At the DFT-r2SCAN level, K2Nb3SbO11 (C2/c, #15) shows a ΔHf of -2.56 eV atom⁻¹.
At the DFT-r2SCAN level, AuSiNS (C2/c, #15) shows a ΔHf of -0.65 eV atom⁻¹.
At the DFT-r2SCAN level, MgTa2Mn (Fm-3m) (no spin) shows a ΔHf of 0.43 eV atom⁻¹.
According to r2SCAN+rVV10, Y2PtP2S (P-1, #2) has a ΔHf of -1.64 eV atom⁻¹.
At the r2SCAN+rVV10 level, Sb2S3 (P21/m, #11) (NM calculation) shows a ΔHf of -0.30 eV atom⁻¹. Experiment gives Sb2S3 (amorphous, orange) a formation enthalpy of -36 kcal/mol (298 K).
According to DFT-r2SCAN, NaCa2CuS3 (R3m, #160) has a ΔHf of -1.68 eV atom⁻¹.
According to DFT-HSE06, SrLa2Re4O12 (R3) has a ΔHf of -2.19 eV atom⁻¹.
According to DFT-r2SCAN, KF (F-43m, #216) has a ΔHf of -2.80 eV atom⁻¹. In the lab, KF (Fm-3m) shows a formation enthalpy of -562.4 kJ/mol, or -2.914 eV/atom (298 K).